Computed values

amorphous In-Ga-O with In:Ga = 3:1, Ga atom (bonded to 4 O; 3.03 Å from the defect) at an O vacancy (charge +2; the missing O was bonded to 3 In and 1 Ga; nearest metals In at 2.4 Å, In at 2.4 Å, In at 2.7 Å, Ga at 3.0 Å and Ga at 3.5 Å) by LAK on r2SCAN geometries (remark: such values missed their lab check; a learned potential made the glass; includes a lasting rearrangement of the glass) => quadrupole coupling C_Q of ⁷¹Ga 17.1 MHz
amorphous Ga-Zn-O with Ga:Zn = 1:1, Ga atom (bonded to 5 O; 3.74 Å from the defect) at an O vacancy (charge 0; the missing O was bonded to 1 Ga and 3 Zn; nearest metals Zn at 1.5 Å, Ga at 1.7 Å, Zn at 1.8 Å, Zn at 2.5 Å and Ga at 3.3 Å) by r²SCAN (remark: such values missed their lab check; a learned potential made the glass) => quadrupole coupling C_Q of ⁷¹Ga -24.0 MHz, field-gradient asymmetry η 0.49
amorphous InGaZnO4 of low density (5.24 g/cm³), Ga atom (bonded to 4 O; 3.79 Å from the defect) at an O vacancy holding two H (charge +2; as one H on metal and a hydroxyl; the missing O was bonded to 2 Ga and 1 Zn; nearest metals Ga at 1.9 Å, Ga at 1.9 Å, Zn at 2.6 Å, In at 3.6 Å and Ga at 3.8 Å) by HSE06 on r2SCAN geometries (remark: such values missed their lab check; a learned potential made the glass) => quadrupole coupling C_Q of ⁷¹Ga -17.8 MHz
amorphous In-Ga oxide (In:Ga = 1:1), Ga atom (neighbours O at 1.80, 1.86 and 1.89 Å; H at 1.62 Å; nearest metal Ga at 2.83 Å; 1.62 Å from the defect) at an O vacancy holding one H (charge -1; as H on metal; the missing O was bonded to 1 In and 2 Ga; nearest metals Ga at 1.9 Å, Ga at 2.0 Å, In at 2.2 Å, In at 3.1 Å and Ga at 3.2 Å) by r²SCAN (remark: such values missed their lab check; a learned potential made the glass; it may ionize in a larger cell; metals trap two of the electrons, and in HSE06 such forms are almost never as stable as charge +1) => quadrupole coupling C_Q of ⁷¹Ga -20.3 MHz, field-gradient asymmetry η 0.71
In-Ga-Zn oxide (amorphous, 1:3:6 metal atomic ratio), Ga atom (bonded to 5 O; 3.55 Å from the defect) at interstitial H (charge +1; as a hydroxyl; nearest metals Zn at 2.5 Å, In at 2.5 Å, Zn at 2.8 Å, In at 2.8 Å and Zn at 2.8 Å) by HSE06 on r2SCAN geometries (remark: such values missed their lab check; a learned potential made the glass) => quadrupole coupling C_Q of ⁷¹Ga 21.2 MHz
amorphous In-Ga-Zn oxide (In:Ga:Zn = 1:3:2), Ga atom (bonded to 4 O at 1.81 to 1.91 Å) (the higher in coupling of 2 such), defect-free, quenched sample 5 by r²SCAN (remark: such values missed their lab check; a learned potential made the glass; the sign means little, as η is near 1) => quadrupole coupling C_Q of ⁷¹Ga 12.8 MHz, field-gradient asymmetry η 0.90
In-Ga-Zn oxide (amorphous, 2:2:1 metal atomic ratio), Ga atom (bonded to 4 O; 3.82 Å from the defect) at interstitial H (charge -1; as H on metal; nearest metals Ga at 1.6 Å, In at 2.5 Å, Zn at 3.3 Å, Zn at 3.3 Å and In at 3.3 Å) by LAK on r2SCAN geometries (remark: such values missed their lab check; a learned potential made the glass; usually not the lowest form at this charge) => quadrupole coupling C_Q of ⁷¹Ga -16.8 MHz
amorphous In-Ga-Zn oxide (In:Ga:Zn = 2:1:1), Ga atom (neighbours O at 1.83, 1.87 and 1.95 Å; H at 1.53 Å; nearest metal Zn at 2.78 Å; 1.53 Å from the defect) at an O vacancy holding one H (charge -1; as H on metal; the missing O was bonded to 1 Ga and 2 Zn; nearest metals Zn at 1.6 Å, Ga at 1.6 Å, Zn at 2.2 Å, Zn at 2.6 Å and In at 3.3 Å) by HSE06 on r2SCAN geometries (remark: such values missed their lab check; a learned potential made the glass; the structure isn't a minimum in HSE06; it may ionize in a larger cell; metals trap two of the electrons, and in HSE06 such forms are almost never as stable as charge +1; the sign means little, as η is near 1) => quadrupole coupling C_Q of ⁷¹Ga 28.9 MHz, field-gradient asymmetry η 0.96
amorphous In-Ga-O with In:Ga = 2:1, Ga atom (bonded to 4 O at 1.83 to 1.88 Å), defect-free, quenched sample 1 by LAK on r2SCAN geometries (remark: such values missed their lab check; a learned potential made the glass; the sign means little, as η is near 1) => quadrupole coupling C_Q of ⁷¹Ga -9.0 MHz
In-Ga-Zn oxide (amorphous, 2:3:1 metal atomic ratio), Ga atom (neighbours O at 1.79, 1.80, 1.87 and 1.91 Å; nearest metal Zn at 2.93 Å; 2.42 Å from the defect) at interstitial H (charge +1; as a hydroxyl; nearest metals Ga at 2.4 Å, Ga at 2.5 Å, Ga at 2.8 Å, Ga at 2.8 Å and In at 3.2 Å) by LAK on r2SCAN geometries (remark: such values missed their lab check; a learned potential made the glass) => quadrupole coupling C_Q of ⁷¹Ga 25.7 MHz, field-gradient asymmetry η 0.36
amorphous In-Ga-Zn oxide (In:Ga:Zn = 1:1:4), Ga atom (bonded to 4 O; 3.76 Å from the defect) at an O vacancy holding one H (charge +1; as H on metal; the missing O was bonded to 1 In, 1 Ga and 1 Zn; nearest metals In at 1.8 Å, Zn at 2.5 Å, Ga at 2.6 Å, In at 3.2 Å and Zn at 3.4 Å) by LAK on r2SCAN geometries (remark: such values missed their lab check; a learned potential made the glass) => quadrupole coupling C_Q of ⁷¹Ga 15.8 MHz
amorphous In-Ga-O with In:Ga = 1:5, Ga atom (bonded to 4 O; 3.02 Å from the defect) at interstitial H (charge +1; as a hydroxyl; nearest metals In at 2.4 Å, Ga at 2.5 Å, In at 2.6 Å, Ga at 3.0 Å and Ga at 3.4 Å) by LAK on r2SCAN geometries (remark: such values missed their lab check; a learned potential made the glass) => quadrupole coupling C_Q of ⁷¹Ga 23.0 MHz
Ga₂O₃ (amorphous), Ga atom (bonded to 4 O at 1.82 to 1.89 Å) (the lower in coupling of 2 such), defect-free, quenched sample 3 by HSE06 on r2SCAN geometries (remark: such values missed their lab check; a learned potential made the glass) => quadrupole coupling C_Q of ⁷¹Ga -18.0 MHz
amorphous In-Ga-Zn oxide (In:Ga:Zn = 1:1:2), Ga atom (bonded to 4 O; 3.76 Å from the defect) at an O vacancy (charge 0; the missing O was bonded to 2 In and 2 Zn; nearest metals Zn at 1.7 Å, In at 1.7 Å, In at 2.3 Å, Zn at 3.0 Å and Ga at 3.5 Å) by HSE06 on r2SCAN geometries (remark: such values missed their lab check; a learned potential made the glass; the structure isn't a minimum in HSE06) => quadrupole coupling C_Q of ⁷¹Ga -12.1 MHz
In-Ga-Zn oxide (amorphous, 4:2:3 metal atomic ratio), Ga atom (bonded to 4 O at 1.82 to 1.92 Å), defect-free, quenched sample 4 by LAK on r2SCAN geometries (remark: such values missed their lab check; a learned potential made the glass) => quadrupole coupling C_Q of ⁷¹Ga -20.5 MHz
amorphous In-Ga-O with In:Ga = 1:2, Ga atom (bonded to 4 O; to 5 O without the defect; 2.51 Å from the defect) at interstitial H (charge -1; as a hydroxyl; nearest metals Ga at 2.5 Å, In at 2.6 Å, Ga at 2.7 Å, In at 2.7 Å and In at 3.5 Å) by HSE06 on r2SCAN geometries (remark: such values missed their lab check; a learned potential made the glass; metals trap two of the electrons, and in HSE06 such forms are almost never as stable as charge +1; includes a lasting rearrangement of the glass) => quadrupole coupling C_Q of ⁷¹Ga 26.4 MHz